Computed values

Zr₂Ir₃Si₅ (space group Ibam) was studied in r2SCAN, where its crystal density equals 9.52 g/cc, its energy relative to competing phases equals 4 meV per atom, its cohesive energy E_c equals 6.51 eV/atom and its DOS at the Fermi level equals 0.23 per eV per atom.
Within r2SCAN, Li₁₂PtPa₃Se₁₆ (space group C2) (remark: the magnetic order is undecided) is found to have a magnetic moment per atom of 0.03 μB/atom.
Within r²SCAN+rVV10, potassium trivanadate (space group P2₁/m) is found to have a magnetic moment per atom of 0.00 μB/atom.
Co₁₅B₁₆Sb (space group Cm) was studied in r2SCAN, where its formation enthalpy equals -0.08 eV/atom.
Cu2InAlSe2S2 (space group P1) was studied in r2SCAN, where its magnetic moment per atom equals 0.00 μB/atom.
CuAlSiO₄ (space group I4̄) was studied in r2SCAN, where its V/N equals 11.9 Å^3/atom.
Within r2SCAN, the (11-1) surface of CaBiTaO5 (space group P21/c) is found to have a surface energy σ of 0.81 J m-2.
Within r2SCAN, SrZn₄Ge₃ (1 0 2) (space group P4/mmm) is found to have a surface energy σ of 0.56 J m-2.